AuNb6Te (space group #63) by r²SCAN → density 9.25 g/cm³, cohesive energy 5.65 eV/atom, states at Fermi level 0.834 per eV per atom
Zr8Cu3N12 (space group #166) by r²SCAN → density 5.70 g/cm³, energy above competing phases 129 meV/atom, cohesive energy 6.32 eV/atom, states at Fermi level 0.56 per eV per atom
SiTe2 (space group #122) by r2SCAN+rVV10 → density 4.73 g/cm³, energy above competing phases 3 meV/atom, cohesive energy 3.35 eV/atom; vs experiment: SiTe2 (phase not stated): density 4.39 g/cm³
Cr6Sb8O25 (space group P-1) by r2SCAN+U → density 5.84 g/cm³, energy above competing phases 40 meV/atom
Ag2PdTi (space group #10) by r²SCAN → density 9.37 g/cm³, cohesive energy 3.87 eV/atom, states at Fermi level 0.55 per eV per atom
Rh6GeAs3 (space group #187) by PBEsol → density 9.44 g/cm³, energy above competing phases 51 meV/atom, states at Fermi level 0.39 per eV per atom
PaP2 (space group #129) by r²SCAN → density 8.29 g/cm³, energy above competing phases 6 meV/atom, cohesive energy 5.54 eV/atom, states at Fermi level 0.54 per eV per atom
La3GaO6 (space group Ia-3), no spin by r2SCAN+rVV10 → density 6.09 g/cm³, cohesive energy 6.39 eV/atom
Co2ZrO6 (space group Pbcn) by r²SCAN → density 5.99 g/cm³, energy above competing phases 67 meV/atom, cohesive energy 5.50 eV/atom
Ta6Au3N2 (space group P63/mcm) by r²SCAN → density 16.70 g/cm³, energy above competing phases 118 meV/atom, cohesive energy 6.64 eV/atom, states at Fermi level 0.36 per eV per atom
Al8La7SrO24 (space group #221) by r²SCAN → density 6.34 g/cm³, energy above competing phases 10 meV/atom, cohesive energy 6.68 eV/atom, states at Fermi level 0.31 per eV per atom
Co2Fe8Si (space group #12) by r²SCAN → density 7.80 g/cm³, energy above competing phases 53 meV/atom, cohesive energy 4.80 eV/atom, states at Fermi level 0.46 per eV per atom
Ti8CN4 (space group #115) by r²SCAN → density 4.93 g/cm³, energy above competing phases 55 meV/atom, cohesive energy 6.38 eV/atom, states at Fermi level 0.56 per eV per atom
W3Ti2N6 (space group #193), spin-paired calculation by r²SCAN → density 10.79 g/cm³, cohesive energy 6.69 eV/atom, states at Fermi level 0.649 per eV per atom
ZnMo2N (space group #194) by PBEsol → density 9.12 g/cm³, energy above competing phases 160 meV/atom, states at Fermi level 0.39 per eV per atom
WTa2C3 (space group #186) by r²SCAN → density 14.78 g/cm³, energy above competing phases 56 meV/atom, cohesive energy 8.25 eV/atom, states at Fermi level 0.12 per eV per atom
TcWTa14Ba8O48 (space group #149) by r²SCAN → density 6.91 g/cm³, energy above competing phases 30 meV/atom, cohesive energy 7.02 eV/atom
Ti2Ru2Pt2Al (space group I4/mmm) by r²SCAN → density 11.59 g/cm³, energy above competing phases 66 meV/atom, cohesive energy 6.13 eV/atom, states at Fermi level 0.58 per eV per atom
Ga6Co4K (space group #123), spin-paired calculation by r²SCAN → density 6.34 g/cm³, cohesive energy 3.39 eV/atom, states at Fermi level 0.418 per eV per atom
WTaAuO6 (space group #20) by r2SCAN+U → density 8.89 g/cm³, energy above competing phases 61 meV/atom
TaTi12Zr6SbO40 (space group #3) by r²SCAN → density 5.31 g/cm³, energy above competing phases 27 meV/atom, cohesive energy 6.91 eV/atom
Nb3C2As (space group #194) by r²SCAN → density 7.87 g/cm³, energy above competing phases 62 meV/atom, cohesive energy 6.89 eV/atom, states at Fermi level 0.63 per eV per atom
YLaBaSiO3N2 (space group #69) by r²SCAN → density 6.07 g/cm³, energy above competing phases 98 meV/atom, cohesive energy 6.26 eV/atom
CaH3IO6 (space group #146) by r2SCAN+rVV10 → density 3.52 g/cm³, energy above competing phases 58 meV/atom, cohesive energy 3.74 eV/atom
Mn3SnBi (space group R-3m) by r²SCAN → density 7.99 g/cm³, energy above competing phases 94 meV/atom, cohesive energy 3.01 eV/atom, states at Fermi level 0.58 per eV per atom
Zr3TiTe2 (space group P4mm) by optB86b-vdW → density 6.85 g/cm³, energy above competing phases 94 meV/atom, states at Fermi level 0.45 per eV per atom
kotoite-type Cd3B2O6 by r²SCAN → density 5.83 g/cm³, energy above competing phases -11 meV/atom, cohesive energy 4.89 eV/atom
PdBiTe (space group #198) by r²SCAN → density 9.68 g/cm³, energy above competing phases -31 meV/atom, cohesive energy 3.23 eV/atom, states at Fermi level 0.47 per eV per atom; vs experiment: density 10 g/cm³ (michenerite, X-ray density, approximate)
BeZnS2 (space group #160) by r²SCAN → density 3.38 g/cm³, energy above competing phases 50 meV/atom, cohesive energy 3.83 eV/atom
PbSnP2S6 (space group P21) by r²SCAN → density 4.05 g/cm³, energy above competing phases 6 meV/atom, cohesive energy 3.52 eV/atom
NbAgHg (space group Cmme) by r²SCAN → density 11.49 g/cm³, energy above competing phases 108 meV/atom, cohesive energy 3.13 eV/atom, states at Fermi level 0.53 per eV per atom
TlP (space group #164) by r2SCAN+rVV10 → density 8.06 g/cm³, energy above competing phases 93 meV/atom, cohesive energy 2.90 eV/atom, states at Fermi level 0.38 per eV per atom